DFT results

Within HSE06, an N vacancy with added 2 H near the interface of Al2O3 on GaN(0001) (1.5 Å into the GaN from interface 1, the Ga face, (0001), of GaN against Al2O3) (remark: one site in one model) is found to have a net spin moment (charge state -3) of 0.00 μB.